Calculations on rhombohedral InVO₂ (R3̄m) with HSE03 (remark: without LO-TO splitting) yield an ω_max(Γ) of 611 cm⁻¹.

With PBEsol, we obtain for hexagonal Ta₃C₂As (P6₃/mmc) a volume of 12.8 Å^3/atom.

Calculations on orthorhombic ordered Sn₁.₅Si₁.₅Pb (Amm2) with MACE-MPA-0 (machine-learned potential) yield a formation energy from the elements of 0.24 eV/atom.

Calculations on cubic BaMg₃Se₄ (Pm3̄m) with r²SCAN (remark: doubtful: the cell and its end members may not have kept one structure) yield an E_mix (ref. MgSe and BaSe, both Fm3̄m) of 318.9 meV atom⁻¹.